Simulation summary

Crystal; System; Functional; Remark; Result
added Hf atom in a-Ti35Al15N50; largest interstitial voids as initial sites, relaxed, arithmetic mean over sites; RPBE on r2SCAN geometries; "the same calculation in r2SCAN missed its lab check; a learned potential made the glass; other atoms move most in some hops; an estimate, as the glass settled further at some sites; single hops understate the barrier to diffusion"; solution energy at the easiest hop's saddle (against bulk Hf) 1.13 eV
added K atom in a-TaN; largest interstitial voids as initial sites, relaxed, arithmetic mean over sites; r²SCAN; "this method missed its lab check; a learned potential made the glass; the glass settled further at some sites; an estimate, as the glass settled further at some sites; other atoms move most in some hops; single hops understate the barrier to diffusion"; solution energy at the easiest hop's saddle (against bulk K) 5.14 eV
added Re atom in a-TaC; largest interstitial voids as initial sites, relaxed, arithmetic mean over sites; PBEsol on r2SCAN geometries; "the same calculation in r2SCAN missed its lab check; a learned potential made the glass; the glass settled further at some sites; an estimate, as the glass settled further at some sites; other atoms move most in some hops; single hops understate the barrier to diffusion"; solution energy at the easiest hop's saddle (against bulk Re) 1.24 eV
an extra Pt atom in amorphous Ta50C25N25; relaxed from the largest voids, mean over sites; PBEsol on r2SCAN geometries; "the same calculation in r2SCAN missed its lab check; a learned potential made the glass; other atoms move most in some hops; the glass settled further at some sites; an estimate, as the glass settled further at some sites; single hops understate the barrier to diffusion"; solution energy at the easiest hop's saddle (against bulk Pt) 1.73 eV